Computed values

Task: estimate the r2SCAN+rVV10 result for the reaction Ge (adatom) + In (top layer) → Ge (top layer) + In (adatom) (incorporation of an adatom) on clean InN(10-10) (1.61 nm² cell) (remark: includes a rearrangement of the surface).
Answer: Bader charge of the Ge atom (as an adatom) 0.74 e and Bader charge of the Ge atom (in the top layer) 1.21 e